rev-vdW-DF2 run on cubic ZnS finished: a = 5.410 angstrom [observed: a = 5.42 Å (β)]
PBE run on tetragonal YAg2 (I4/mmm) finished: a = 3.749 angstrom, c-axis length = 9.271 angstrom [observed: a = 3.701, c = 9.201 Å (MoSi2 type)]